Simulation summary

With hybrid DFT (HSE06), we obtain for monoclinic Cu2In2TeS3 [C2, monoclinic] a calculated energy band gap of 1.16 eV.

With hybrid DFT (HSE06), we obtain for monoclinic BaPd2S4 [P21/m, monoclinic] a calculated energy band gap of 1.78 eV.

Calculations on monoclinic ZnZrNb2O8 [C2/c, monoclinic] with HSEsol yield a calculated energy band gap of 4.96 eV.

With hybrid DFT (HSE06), we obtain for Ba2GeO4 [Pna21] a calculated energy band gap of 5.83 eV.